[r2SCAN] MgCo2O4 (space group No. 62): LTC in the direction of easiest heat flow at 300 K from the phonon Boltzmann equation at the r2SCAN level = 26.19 W m⁻¹ K⁻¹, κ_lat/α_linear (r2SCAN, 300 K) = 2.00 MW/m
[r2SCAN+rVV10] ZnTiO3 (space group No. 167): ρ_calc = 5.27 g/cm3, ΔE vs. competing phases = 56 meV per atom, E_coh = 5.68 eV/atom; vs experiment: ZnTiO3 (R-3): density = 5.16 g/cm³
[HSE06] Na2O2 (space group No. 194): calculated minimum direct energy gap = 3.77 eV
[r2SCAN] Si3BAs5 (space group C2/m): net magnetic moment μ = 0.00 μB/atom
[r2SCAN] 2H-AuAlO2 (space group P63/mmc), (20-21) surface (remark: may be polar): surface energy = 1.22 J/m²
[r2SCAN] Zr3Mo2Ge3 (space group No. 193): cell volume per atom = 17.7 Å³/atom
[perturbation theory (r2SCAN)] KMo2O4 (space group No. 2), temperature: 900, bands: hse06, carriers: electrons, doping: 19: electronic dielectric constant supplied to AMSET = 6.8
[r2SCAN] Hf4InSnC2 (space group No. 187): electrical resistivity of a square nanowire 8 nm wide at 300 K (r2SCAN) = 25.1 micro-ohm cm
[r2SCAN] Np2Cr2C3 (space group No. 12): spectrally averaged (400–700 nm) volume-normalised absorption of a small nanosphere in water = 13.3 μm² per μm³
[r2SCAN] LiCaCuGeS4 (space group No. 7): ε_∞ (r2SCAN) = 5.37
[r2SCAN] LuSc5Au6Sb8 (space group No. 82): formation enthalpy = -0.70 eV/atom
[r2SCAN] YMgAlB6 (space group No. 51), (011) surface plane: surface energy = 2.12 J/m²
[r2SCAN, of the electrons alone, at long wavelengths] calcite-type AlBO3: birefringence Δn = 0.073, optical refractive index = 1.743
[r2SCAN+rVV10] Be3P2 (space group I-42d): net magnetic moment μ = 0.00 μB/atom
[an optimally tuned hybrid with spin-orbit coupling] Tl2Si2O5 (space group No. 60): calculated band gap E_g = 4.25 eV
[G0W0 with spin-orbit coupling] Cs3AgAl4O8 (space group No. 2): calculated band gap E_g = 5.59 eV